DFT results

We ran r2SCAN on NaPdPtO$_4$ (space group No. 74) and found that its nearest neighbours (Pt–O) is 2.02 Å, its nearest neighbours (Pd–O) is 2.05 Å and its nearest neighbours (Na–O) is 2.23 Å.
When Rb$_2$NaMgF$_6$ (space group No. 225) is calculated with r2SCAN, the states at the Fermi level is 0.97 per eV per atom.
When La$_4$CoSb$_2$ (space group No. 139) is calculated with r2SCAN+rVV10, the energy of formation is -0.89 eV/atom.
We ran r2SCAN on Ba$_2$MgZn$_4$Ge$_3$ (space group No. 115) and found that its resistivity times mean free path along worst axis is 67.3 ×10⁻¹⁶ Ω m².
When 193Ir Mössbauer spectroscopy of ScIr$_5$Ga$_4$ (space group No. 123) is calculated with r2SCAN, the mean isomer shift against Ir metal is -0.70 mm/s.
When LaRuIrGe2 (space group I-4m2) is calculated with r2SCAN, the electrons per atom (filled shells, La 5d) is 2.1, the band centre from the Fermi level (filled shells, La 5d) is -2.89 eV, the electrons per atom (filled shells, La 4f) is 0.2, the band centre from the Fermi level (filled shells, La 4f) is -2.09 eV, the electrons per atom (filled shells, Ru 4d) is 7.5 and the band centre from the Fermi level (filled shells, Ru 4d) is -2.38 eV.
When La4BiSb2As (space group P2/m) is calculated with r2SCAN+rVV10, the reflectance (450 nm) is 38 %, the reflectance (550 nm) is 35 %, the reflectance (633 nm) is 34 % and the reflectance (650 nm) is 35 %.
When Ba$_2$Pd$_{12}$Si$_7$ (space group No. 174) is calculated with r2SCAN, the states at the Fermi level is 0.41 per eV per atom.
We ran r2SCAN on TiV$_2$B (space group No. 63) and found that its bulk modulus is 194 GPa.
We ran r2SCAN+rVV10 on LiCdIn$_2$Br$_5$ (space group No. 36) and found that its band centre from the valence band top (filled shells, Br 4p) is -2.99 eV.
We ran r2SCAN on Ca2ScSbO6 (space group P21/m) and found that its hole mass (along b) is 0.52 m_e, its hole mass (at 12° from the normal to the ab plane) is 9.4 m_e and its hole mass (at 12° from a) is 40 m_e.
We ran r2SCAN+rVV10 on CsCeAuSe$_3$ (space group No. 63) and found that its band centre from the valence band top (filled shells, Au 5d) is -3.60 eV, its electrons per atom (filled shells, Se 4p) is 4.6 and its band centre from the valence band top (filled shells, Se 4p) is -2.15 eV.
We ran r2SCAN+rVV10 on LaScAs (space group No. 129) and found that its mean interband ε2 from 800 to 2500 nm is 21.
We ran r2SCAN on HfZrCu$_3$ (space group No. 63) and found that its states at Fermi level with spin-orbit coupling is 0.66 per eV per atom and its cohesive energy with spin-orbit coupling is 4.79 eV/atom.
When La$_3$Sb$_2$Te (space group No. 71) is calculated with r2SCAN+rVV10, the absorption of a small sphere in water (400 to 700 nm) is 11 μm²/μm³ and the absorption of a small sphere in water (700 to 1350 nm) is 6.2 μm²/μm³.
We ran r2SCAN on ScTi$_9$N$_9$ (space group No. 2) and found that its elastic constant (C24) is 6.5 GPa, its elastic constant (C25) is -7.9 GPa, its elastic constant (C26) is -9.5 GPa, its elastic constant (C34) is -5.9 GPa, its elastic constant (C35) is 19.4 GPa and its elastic constant (C36) is -3.7 GPa.